Computed values

Crystal & Space group & System & Theory & Result \\
\hline
GeSi2C2Sn & Imm2 & (100) surface, 4.7 Å film & GGA-PBEsol & average nearest-neighbor distance ⟨d_NN⟩ 2.005 Å; extent of the slab's atomic coordinates along the surface normal 3.485 Å; minimum distance between any two atoms 1.800 Å \\
PtS2Se6Sn3 & - & 2D form & r²SCAN & average nearest-neighbor distance ⟨d_NN⟩ 2.546 Å; thickness d from the bottommost to the topmost atom 3.227 Å; lattice constant a 7.522 Å; lattice parameter b 13.02 Å; average bond length from Pt to its 6 closest atoms 2.492 Å; average bond length from Sn to its 6 closest atoms 2.678 Å \\
Ge4NbTi & Amm2, no. 38 & (010) surface, 5.6 Å thick film & GGA-PBE & average nearest-neighbor distance ⟨d_NN⟩ 2.624 Å; extent of the slab's atomic coordinates along the surface normal 3.885 Å; minimum distance between any two atoms 2.551 Å \\
Mg2Sn & P-62m, no. 189 & (10-10) surface, 19.4 Å thick film & LDA & average nearest-neighbor distance ⟨d_NN⟩ 3.047 Å; extent of the slab's atomic coordinates along the surface normal 17.71 Å; minimum distance between any two atoms 2.955 Å \\
LuAlO3 & R3c & (11-20) surface, 7.9 Å film & GGA-PBE & average nearest-neighbor distance ⟨d_NN⟩ 1.910 Å; extent of the slab's atomic coordinates along the surface normal 7.330 Å; minimum distance between any two atoms 1.803 Å \\
3R-CuInO2 & - & (10-10) surface, 3.8 Å thick film & GGA-PBEsol & average nearest-neighbor distance ⟨d_NN⟩ 1.896 Å; extent of the slab's atomic coordinates along the surface normal 3.592 Å; minimum distance between any two atoms 1.792 Å \\
YCBr & C2/m & sheet, 1 layer & PBE+D3(BJ) & average nearest-neighbor distance ⟨d_NN⟩ 2.176 Å; thickness d from the bottommost to the topmost atom 6.696 Å; lattice constant a 3.756 Å; lattice parameter b 6.908 Å \\
Hf2TiSnS8 & P2/m & sheet, 1 layer & PBE+D3(BJ) & average nearest-neighbor distance ⟨d_NN⟩ 2.485 Å; thickness d from the bottommost to the topmost atom 3.272 Å; lattice constant a 3.572 Å; lattice parameter b 12.39 Å \\